Simulation summary

When a free-standing 2D crystal of WReS3Se is calculated with r2SCAN meta-GGA (remark: doubtful), the E_vac − EF is 3.78 eV.

We ran DFT (PBE) on a free-standing 2D crystal of nickel oxide and found that its E_vac − EF is 4.91 eV.

When a free-standing 2D crystal of tantalum molybdenum sulfide TaMoS4 (in-plane uniaxial ε = +0.5%, ⊥ shortest lattice translation) is calculated with PBE+SOC, the E_vac − EF is 5.94 eV.

When a free-standing 2D crystal of chromium niobium telluride CrNbTe4 is calculated with DFT (PBE), the E_vac − EF is 4.66 eV.

We ran r2SCAN meta-GGA on a sheet of Zr2TaNbS4Se4 (+0.75% biaxial strain in its plane) (remark: doubtful) and found that its E_vac − EF is 5.25 eV.

We ran DFT (PBEsol) on a sheet of W2SSe3 (+0.5% biaxial strain in its plane) (remark: doubtful) and found that its E_vac − EF is 5.11 eV.

We ran DFT-LDA on a sheet of GeSb2S4 (on the lattice of GeSb2Se4) (remark: doubtful) and found that its E_vac − EF is 6.40 eV.

When a sheet of WReS4 is calculated with DFT (PBEsol), the E_vac − EF is 4.38 eV.

When a sheet of HfMoZr2Te8 is calculated with AM05, the E_vac − EF is 4.61 eV.

We ran DFT-LDA on a free-standing 2D crystal of molybdenum tin sulfide MoSnS4 (keeping the ZrSnS4 lattice) and found that its E_vac − EF is 5.97 eV.

We ran SCAN on a free-standing 2D crystal of tin niobium telluride SnNb2Te6 and found that its E_vac − EF is 4.77 eV.

When a free-standing 2D crystal of terbium lanthanum telluride TbLaTe6 is calculated with r2SCAN meta-GGA (remark: doubtful), the E_vac − EF is 5.01 eV.

We ran RPBE on a free-standing 2D crystal of molybdenum rhenium selenide MoReSe4 and found that its E_vac − EF is 4.21 eV.

We ran DFT (PBE) on a free-standing 2D crystal of zirconium tin telluride ZrSn2Te6 and found that its E_vac − EF is 5.36 eV.

We ran optB86b-vdW on a free-standing 2D crystal of tantalum diselenide and found that its E_vac − EF is 4.81 eV.

When a sheet of NbWTe4 (+3% uniaxial strain along a shortest lattice vector, other dimensions held) is calculated with DFT (PBEsol), the E_vac − EF is 5.07 eV.